Compound; System; Theory; Remark; Result
Si; substitutional palladium atom next to the hydrogen interstitial (Pd_Si–H_i), charge +1, Cs symmetry, local vibrational mode: the highest of 2, mainly a stretch of Pd-H; PBEsol at r2SCAN's lattice; -; harmonic frequency calculated in the 64-atom host supercell with one k-point 1486 cm-1
a-SiO2 (4.1 OH/nm²); "gain peak (mostly the O-H stretch of hydrogen-bonded OH bonded to Si; the lower in wavenumber of 2 such) in the infrared difference spectrum (after less before, reacting groups only, field normal to the surface, 20 cm-1 line width) of the step O-H* + O-Hf(C5H5)(NMe2)2* → (O)2Hf(C5H5)(NMe2)* + HNMe2 (earlier: HfCp(NMe2)3 binds at O-H and loses NMe2 as HNMe2), 1.5 nm² cell"; r2SCAN+rVV10; "such values missed their lab check in r2SCAN+rVV10; one small patch, and a learned potential made the glass; the product may have lower forms"; harm. freq. 3171 cm-1
β-Si3N4(0001) with surface densities of 6.0 nm⁻² for NH2 and 6.0 nm⁻² for NH; "band of the rock of NH2 bonded to Si (the higher in wavenumber of 2 such; one mode per cell) at the reacting site after the step N-H* + SiMe3(NMe2) → N-SiMe2(NMe2)* + CH4, 1.5 nm² cell"; r2SCAN+rVV10; "such values missed their lab check in r2SCAN+rVV10; the product may have lower forms"; "harm. freq. 906 cm-1; harmonic frequency with H replaced by D 724 cm-1"
hydroxylated monoclinic HfO2(-111), with 2.3 terminal OH and 2.3 bridging OH per nm²; "band of the Zn-O stretch of O bonded to two Hf and Zn (mixed with the motion of the slab's own bonds; 2 modes per cell) at the reacting site after the step O-H* + ZnEt2 → O-ZnEt* + C2H6, 1.3 nm² cell"; DFT (PBEsol); "such values missed their lab check in r2SCAN+rVV10; the product may have lower forms; less sure, as it couples to atoms that were held"; ω_harm (intensity-weighted mean) 668 cm-1